First-principles data

dried amorphous SiO2 surface with strained, exposed Si and a free OH density of 1.4 nm⁻², O atom (in C2H4O; bonded to C, and to Si of the surface) of reacted MeCHO (inserted into a surface Si-O bond), surface concentration Γ = 0.69 nm⁻²; r2SCAN on r2SCAN+rVV10 geometries (remark: one small patch, and a learned potential made the glass; the surface is metastable, as it has a lower form; other products may be lower); ground-state QTAIM charge of O -1.40 e; Bader charge of O with the core hole (hole charge included) -0.79 e; Bader electrons gained by the adsorbate upon core-hole creation (overestimates the charge transfer) 0.26
one Sn atom on ideal, vacancy-free freestanding monolayer graphene; HSE06+rVV10 on r2SCAN+rVV10 geometries (remark: not checked against measurements); through-sheet diffusion barrier from where the atom lands 11.06 eV
gas-phase dissociation GaMe2(NiPr2) → GaMe2 + NiPr2; r2SCAN-D4//ωB97X-D3(BJ) (remark: not checked against measurements); dissociation energy at 0 K 3.09 eV
reaction TiCl(NH3)⁺(g) → TiCl(g) + NH3⁺(g); ωB97M-V//ωB97X-D3(BJ) (remark: not checked against measurements); D(0 K) 5.41 eV
extra ruthenium atom in porous organosilicate glass (SiCOH) with a 2:3 methyl-to-Si ratio, charge state 0, ground-state site in each structural model, averaged over models; r2SCAN+rVV10 on r2SCAN geometries (remark: not checked against measurements; the glass is a bond-switching model); formation energy with μ_Ru = E(bulk Ru) 4.41 eV; incorporation energy relative to an isolated Ru atom -2.26 eV
AlAs, Cu incorporated on the Al sublattice; r2SCAN with HSE06 band edges (remark: a further charge may be stable; this method missed its lab check); q_max (stable charge states) 0.00 e; minimum stable charge q_min -2 e
cubic Co2CuS4 (Fd-3m), r2SCAN-relaxed structure; PBEsol + Boltzmann transport with a constant mean free path (remark: the same calculation in r2SCAN missed its lab check); effective carrier density derived from the magnitude of the averaged Hall coefficient at 295 K 3.23 ×10²² cm⁻³; Hall mobility per nm of mean free path at 295 K 0.922 cm²/Vs
AlN (wurtzite), Ca content 16.7% and Hf content 16.7% of cation sites, single-domain (0001) epitaxial film, +2% biaxial strain, alloy modeled by one Al32Ca8Hf8N48 SQS; r2SCAN+rVV10 (remark: this method missed its lab check); effective d33 of a film clamped by its substrate, along the film normal 11.85 pm/V